Simulation summary

According to rMS-RPBEl, tetragonal In10ReMnLa2 (I4/mmm) (remark: doubtful: it includes the strain energy of another functional's geometry) has an E_form of -0.22 eV/atom.
According to PET-MAD-S 1.6 (machine-learned potential), tetragonal RhIr5Ti2 (I4/mmm) has an E_form of -0.77 eV/atom.
According to DFT-r2SCAN, tetragonal Cd5SSe4 (I-4m2) has an E_form of -0.77 eV/atom.
According to TM, monoclinic Bi2Ca2TeSe3Br2 (Cm) (remark: doubtful: it includes the strain energy of another functional's geometry) has an E_form of -1.23 eV/atom.
At the PET-OMat-S (machine-learned potential) level, Zr3TiNi4In2Sb2 (C2) shows an E_form of -0.56 eV/atom.
According to optPBE-vdW, monoclinic WNb2TaS2O6 (Cm) (remark: doubtful: it includes the strain energy of another functional's geometry) has an E_form of -2.04 eV/atom.
According to DFT-HSE06, tetragonal Pb4STe2Se (I4/mmm) has an E_form of -0.48 eV/atom.
At the DFT-r2SCAN level, tetragonal TaSe4 (P4/mcc) shows an E_form of -0.55 eV/atom.
At the DFT-HSE06 level, orthorhombic Ni14MoV (Imm2) shows an E_form of 0.17 eV/atom.
According to DFT-PBEsol, orthorhombic Al3In2As4Sb (Imm2) has an E_form of -0.26 eV/atom.
At the PET-MAD-S 1.6 (machine-learned potential) level, trigonal ThFr2I6 (P-3m1) shows an E_form of -1.80 eV/atom.
At the RPA@PBEsol level, Co5NiIn2 (I4/mmm) (remark: doubtful: it includes the strain energy of another functional's geometry) shows an E_form of 0.14 eV/atom.